Q: What does DFT-r2SCAN give for the (110) Hg₂Ba surface (Imma, no. 74) (10.8 Å film)?
A: The surface formation energy is 0.56 J/m^2.

Q: What does DFT-PBEsol give for the (0001) La₂Se₃ surface (R3̄c, no. 167) (9.8 Å film)?
A: The surface formation energy is 0.26 J/m^2.

Q: What does MACE-MPA-0 (machine-learned potential) give for the (100) surface of Hf5RhSb2 (I4/mcm) (10.9 Å film)?
A: The surface formation energy is 1.16 J/m^2.

Task: estimate the optB86b-vdW result for the (110) IrYCa surface (F4̄3m, no. 216) (21.4 Å film) (remark: doubtful: it includes the strain energy of another functional's geometry).
Answer: surface formation energy 1.08 J/m^2

Q: What does vdW-DF-cx give for the (110) TaGaSrO₅ surface (C2/c, no. 15) (10.4 Å film) (remark: doubtful: it includes the strain energy of another functional's geometry)?
A: The surface formation energy is 1.02 J/m^2.

Task: estimate the vdW-DF2 result for the (11-20) surface of CoPt2Ni2Si4 (P3m1) (7.8 Å film) (remark: doubtful: it includes the strain energy of another functional's geometry).
Answer: surface formation energy 0.97 J/m^2

Q: What does DFT-r2SCAN give for the (112̄0) VTiZr₂C₄ surface (R3m, no. 160) (7.9 Å film)?
A: The surface formation energy is 3.05 J/m^2.

Task: estimate the DFT-PBEsol result for the (010) surface of Rh2CoCu2Al5 (Amm2) (6.3 Å film).
Answer: surface formation energy 1.63 J/m^2

Task: estimate the PBEsol+SOC result for the (100) Ni₂CeSi₂ surface (I4/mmm, no. 139) (6.0 Å film).
Answer: surface formation energy 1.89 J/m^2

Q: What does MACE-MPA-0 (machine-learned potential) give for the (110) surface of CaLaInGa (F-43m) (8.0 Å film)?
A: The surface formation energy is 0.65 J/m^2.

Q: What does r2SCAN+SOC give for the (110) W₅V₃ surface (P4/mmm, no. 123) (8.7 Å film) (remark: doubtful: it includes the strain energy of another functional's geometry)?
A: The surface formation energy is 3.29 J/m^2.

Q: What does vdW-DF-C09 give for the (100) SnInPd₂Sr surface (P4/nmm, no. 129) (9.3 Å film) (remark: doubtful: it includes the strain energy of another functional's geometry)?
A: The surface formation energy is 1.07 J/m^2.

Q: What does DFT-r2SCAN give for the (010) surface of Cs2HfCl4Br2 (C2/m) (14.7 Å film)?
A: The surface formation energy is 0.18 J/m^2.

Task: estimate the DFT-HSE06 result for the (110) Zn₃Cu₂Ag surface (P4/mmm, no. 123) (6.0 Å film) (remark: doubtful: it includes the strain energy of another functional's geometry).
Answer: surface formation energy 1.12 J/m^2

Task: estimate the r2SCAN+rVV10 result for the (100) Sn₃Ag₂Se₈ surface (C2/m, no. 12) (12.5 Å film).
Answer: surface formation energy 0.06 J/m^2

Q: What does r2SCAN+SOC give for the (112̄0) Sc₂PBi surface (R3̄m, no. 166) (9.5 Å film)?
A: The surface formation energy is 1.20 J/m^2.

Q: What does DFT-PBEsol give for the (110) ZnCa surface (Pm3̄m, no. 221) (15.3 Å film)?
A: The surface formation energy is 0.74 J/m^2.

Task: estimate the DFT-PBEsol result for the (010) surface of In2BiTe (Cmcm) (8.9 Å film).
Answer: surface formation energy 0.29 J/m^2

Task: estimate the DFT (LDA) result for the (10-10) surface of Li4SrBi2 (R-3m) (6.9 Å film) (remark: doubtful: it includes the strain energy of another functional's geometry).
Answer: surface formation energy 0.81 J/m^2

Q: What does DFT-r2SCAN give for the (100) SnPt₂ surface (I4/mmm, no. 139) (9.8 Å film)?
A: The surface formation energy is 1.40 J/m^2.

Q: What does DFT-r2SCAN give for the (100) Ba₄AsBr₅ surface (Immm, no. 71) (9.7 Å film)?
A: The surface formation energy is 0.43 J/m^2.

Task: estimate the DFT-PBEsol result for the (110) surface of Ba2AuP (Fm-3m) (11.0 Å film).
Answer: surface formation energy 0.55 J/m^2

Q: What does mBEEF give for the (110) Rh₃MnTi₄ surface (P4/mmm, no. 123) (10.5 Å film) (remark: doubtful: it includes the strain energy of another functional's geometry)?
A: The surface formation energy is 2.14 J/m^2.

Task: estimate the DFT-r2SCAN result for the (110) CuAg₄ surface (P4/mmm, no. 123) (4.0 Å film).
Answer: surface formation energy 1.08 J/m^2

Q: What does r2SCAN+D3(BJ) give for the (100) tetragonal Al₃PdCe surface (10.6 Å film)?
A: The surface formation energy is 1.73 J/m^2.

Task: estimate the DFT-PBEsol result for the (100) Ru₃W surface (I4/mmm, no. 139) (3.8 Å film).
Answer: surface formation energy 3.44 J/m^2

Task: estimate the vdW-DF result for the (100) RhV surface (Cmmm, no. 65) (8.6 Å film) (remark: doubtful: it includes the strain energy of another functional's geometry).
Answer: surface formation energy 2.64 J/m^2

Task: estimate the DFT-HSE06 result for the (001) TiZrGe surface (I4/mmm, no. 139) (22.3 Å film) (remark: doubtful: it includes the strain energy of another functional's geometry).
Answer: surface formation energy 1.73 J/m^2

Task: estimate the r2SCAN+rVV10 result for the (101̄0) ThCs₂I₆ surface (P3̄m1, no. 164) (21.7 Å film).
Answer: surface formation energy 0.15 J/m^2

Q: What does DFT-r2SCAN give for the (010) Al₂PN surface (Cm, no. 8) (10.4 Å film)?
A: The surface formation energy is 1.07 J/m^2.

Q: What does DFT-PBEsol give for the (110) surface of FePd4 (I4/m) (12.9 Å film)?
A: The surface formation energy is 2.07 J/m^2.

Q: What does DFT-PBEsol give for the (110) PtLa₂As surface (Cmcm, no. 63) (8.1 Å film)?
A: The surface formation energy is 1.13 J/m^2.